ferroelectric o-phase (Pca21) Hf0.5Zr0.5O2 (111) layer between two grounded Ru (0001) contacts, 6 cation planes thick, ordered alloy, at -1% biaxial strain, hcp Ru strained to fit the film, abrupt single-domain model, polarization counted from cubic fluorite, planes counted from the interface that the polarization points away from | r2SCAN+rVV10 (remark: not checked against measurements) | density of states at the Fermi level in cation plane 1 0.086 per eV per cation | density of states at the Fermi level in cation plane 2 0.0050 per eV per cation | density of states at the Fermi level in cation plane 3 0.00025 per eV per cation | density of states at the Fermi level in cation plane 4 0.00031 per eV per cation | density of states at the Fermi level in cation plane 5 0.0056 per eV per cation | density of states at the Fermi level in cation plane 6 0.12 per eV per cation
MFM capacitor at V = 0 (film: Pca21 Hf0.5Zr0.5O2 (001), both electrodes: TaN (111) with Ta termination), 8 cation planes thick, ordered alloy, rock-salt TaN strained to fit the film, abrupt single-domain model, polarization counted from cubic fluorite, polarized from bottom to top, with one O moved from the film's outermost layer into the electrode at the bottom interface, one per 79 Å², neutral cell, planes counted from the interface that the polarization points away from | r2SCAN+rVV10 (remark: not checked against measurements; an electrode reconstructed; the defect is spread over several sites) | density of states at the Fermi level in cation plane 1 0.21 per eV per cation | density of states at the Fermi level in cation plane 2 0.0094 per eV per cation | density of states at the Fermi level in cation plane 3 0.00077 per eV per cation | density of states at the Fermi level in cation plane 4 8.9e-05 per eV per cation | density of states at the Fermi level in cation plane 5 5.8e-05 per eV per cation | density of states at the Fermi level in cation plane 6 0.00076 per eV per cation
P4mm BaTiO3(001) slab between two RuO2-terminated SrRuO3(001) electrodes held at the same potential, 17 cation planes thick, ending in BaO, cubic perovskite SrRuO3 strained to fit the film, abrupt single-domain model, with Pb in place of all the outermost cations at its top interface, polarized away from the top interface, planes counted from the interface that the polarization points away from | r2SCAN+rVV10 (remark: not checked against measurements) | density of states at the Fermi level in cation plane 1 0.050 per eV per cation | density of states at the Fermi level in cation plane 2 0.042 per eV per cation | density of states at the Fermi level in cation plane 3 0.0014 per eV per cation | density of states at the Fermi level in cation plane 4 0.0016 per eV per cation | density of states at the Fermi level in cation plane 5 3.9e-05 per eV per cation | density of states at the Fermi level in cation plane 6 9e-05 per eV per cation
short-circuited Pt/o-Hf0.5Zr0.5O2/Pt heterostructure (polar Pca2_1 phase, all layers (111)-oriented), 6 cation planes thick, ordered alloy, fcc Pt strained to fit the film, abrupt single-domain model, polarization counted from cubic fluorite, polarized from bottom to top, with one O vacancy just above cation plane 1 from the bottom (by its place in the cubic fluorite), on a site that is fourfold in the bulk, one per 45 Å², neutral cell, planes counted from the interface that the polarization points away from | r2SCAN+rVV10 (remark: not checked against measurements; an electrode reconstructed) | density of states at the Fermi level in cation plane 1 0.039 per eV per cation | density of states at the Fermi level in cation plane 2 0.0021 per eV per cation | density of states at the Fermi level in cation plane 3 0.00012 per eV per cation | density of states at the Fermi level in cation plane 4 0.00015 per eV per cation | density of states at the Fermi level in cation plane 5 0.0027 per eV per cation | density of states at the Fermi level in cation plane 6 0.045 per eV per cation